Calculated properties

β-silicon nitride, B at the Si position paired with B at the Si position, ground-state configuration in each charge state / DFT-HSE06 (remark: the pair may not be bound; the supercell may bias an open shell's anisotropy; its two charges lie on unlike sites or axes; not checked against measurements) / (-1/-2) charge transition level above the VBM at -1.5% hydrostatic volume change 1.901 eV / (-1/-2) charge transition level above the VBM at +1.5% hydrostatic volume change 1.912 eV / CTL (-1/-2) referenced to the valence band edge, -2% in-plane biaxial strain on (001) 1.792 eV / CTL (-1/-2) referenced to the valence band edge, +2% in-plane biaxial strain on (001) 2.043 eV / CTL (-1/-2) from the valence band edge at -1% strain, [100] uniaxial loading, most favourable orientation 1.889 eV / CTL (-1/-2) from the valence band edge at +1% strain, [100] uniaxial loading, most favourable orientation 1.924 eV
HfO2 in Pca21, C on O's site next to Si on Hf's site, in its lowest form at each charge / DFT-HSE06 (remark: the supercell may bias an open shell's anisotropy; not checked against measurements) / (+1/-2) charge transition level above the VBM at -1.5% hydrostatic volume change 3.618 eV / (+1/-2) charge transition level above the VBM at +1.5% hydrostatic volume change 3.546 eV / CTL (+1/-2) referenced to the valence band edge, -2% in-plane biaxial strain on (001) 3.485 eV / CTL (+1/-2) referenced to the valence band edge, +2% in-plane biaxial strain on (001) 3.634 eV / (+1/-2) charge transition level above the VBM at -1% strain under uniaxial stress along [100] 3.550 eV / (+1/-2) charge transition level above the VBM at +1% strain under uniaxial stress along [100] 3.607 eV
β-Ga2O3 in C2/m, interstitial O next to interstitial O, in its lowest form at each charge / DFT-HSE06 (remark: not checked against measurements) / (0/-2) charge transition level above the VBM at -1.5% hydrostatic volume change 2.860 eV / (0/-2) charge transition level above the VBM at +1.5% hydrostatic volume change 2.917 eV / CTL (0/-2) referenced to the valence band edge, -2% in-plane biaxial strain on (001) 3.010 eV / CTL (0/-2) referenced to the valence band edge, +2% in-plane biaxial strain on (001) 2.690 eV / (0/-2) charge transition level above the VBM at -1% strain under uniaxial stress along [100] 2.914 eV / (0/-2) charge transition level above the VBM at +1% strain under uniaxial stress along [100] 2.868 eV
bixbyite In2O3 in Ia-3, Ru on In's site, in its lowest form at each charge / DFT-HSE06 (remark: the supercell may bias an open shell's anisotropy; not checked against measurements) / (+1/0) charge transition level above the VBM at -1.5% hydrostatic volume change 2.477 eV / (+1/0) charge transition level above the VBM at +1.5% hydrostatic volume change 2.464 eV / defect level (+1/0) above Ev with -2% biaxial strain in the (001) plane, in the energetically preferred orientation 2.448 eV / defect level (+1/0) above Ev with +2% biaxial strain in the (001) plane, in the energetically preferred orientation 2.457 eV / CTL (+1/0) from the valence band edge at -1% strain, [110] uniaxial loading, most favourable orientation 2.475 eV / CTL (+1/0) from the valence band edge at +1% strain, [110] uniaxial loading, most favourable orientation 2.468 eV
A-type lanthana, Fe at the La position, ground-state configuration in each charge state / DFT-HSE06 (remark: the supercell may bias an open shell's anisotropy; not checked against measurements) / (+2/+1) charge transition level above the VBM at -1.5% hydrostatic volume change 0.642 eV / (+2/+1) charge transition level above the VBM at +1.5% hydrostatic volume change 0.663 eV / CTL (+2/+1) referenced to the valence band edge, +2% in-plane biaxial strain on (001) 0.584 eV / CTL (+2/+1) from the valence band edge at -1% strain, [100] uniaxial loading, most favourable orientation 0.636 eV / CTL (+2/+1) from the valence band edge at +1% strain, [100] uniaxial loading, most favourable orientation 0.622 eV
diamond cubic silicon, substitutional Ni, ground-state configuration in each charge state / DFT-HSE06 (remark: the spin is unsure) / (+1/0) charge transition level above the VBM at -1.5% hydrostatic volume change 0.102 eV / (+1/0) charge transition level above the VBM at +1.5% hydrostatic volume change 0.135 eV / CTL (+1/0) from the valence band edge at +1% strain, [110] uniaxial loading, most favourable orientation 0.061 eV
zincblende SiGe, Fe at an interstitial site, ordered alloy, lowest-energy configuration for each charge state / DFT-HSE06 (remark: not checked against measurements) / (+1/0) charge transition level above the VBM at -1.5% hydrostatic volume change 0.683 eV / (+1/0) charge transition level above the VBM at +1.5% hydrostatic volume change 0.759 eV / defect level (+1/0) above Ev with -2% biaxial strain in the (001) plane, in the energetically preferred orientation 0.556 eV / defect level (+1/0) above Ev with +2% biaxial strain in the (001) plane, in the energetically preferred orientation 0.613 eV / CTL (+1/0) from the valence band edge at -1% strain, [110] uniaxial loading, most favourable orientation 0.637 eV / CTL (+1/0) from the valence band edge at +1% strain, [110] uniaxial loading, most favourable orientation 0.699 eV
HfZrO4 (HZO) in Pc, #7, Al at the Zr position paired with an O vacancy defect, ordered alloy, lowest-energy configuration for each charge state / DFT-HSE06 (remark: the supercell may bias an open shell's anisotropy; its two charges lie on unlike sites or axes; not checked against measurements) / (+1/0) charge transition level above the VBM at -1.5% hydrostatic volume change 3.950 eV / (+1/0) charge transition level above the VBM at +1.5% hydrostatic volume change 4.230 eV / CTL (+1/0) referenced to the valence band edge, -2% in-plane biaxial strain on (001) 3.991 eV / CTL (+1/0) referenced to the valence band edge, +2% in-plane biaxial strain on (001) 4.232 eV / (+1/0) charge transition level above the VBM at -1% strain under uniaxial stress along [100] 4.057 eV / (+1/0) charge transition level above the VBM at +1% strain under uniaxial stress along [100] 4.121 eV